Li2BaI4 (C2/m)
functional: GGA-PBEsol
remark: doubtful: it relaxed to a cell whose proportions differ from the given one's by over 8%
shear modulus (VRH average): 3.58 GPa
modulus of elasticity (Hill average): 9.15 GPa
Hill-averaged Poisson ratio: 0.279
longitudinal sound velocity v_l (polycrystalline): 1.685 km s⁻¹
polycrystalline transverse sound velocity: 0.933 km s⁻¹
elastic Debye temperature θ_D: 92.03 K

RuCoPbO6 (P312, trigonal), under 4 GPa pressure
functional: r²SCAN
change in cell volume: -8.553 %

MoAlSb (I4mm, tetragonal)
functional: r2SCAN+D3(BJ)+SOC
density of states N(E) averaged over approximately E_F ± 0.2 eV: 0.088 states/eV per atom

H3OBr (R3m, rhombohedral)
functional: r2SCAN+D3(BJ)
atomic volume: 13.0 Å^3/atom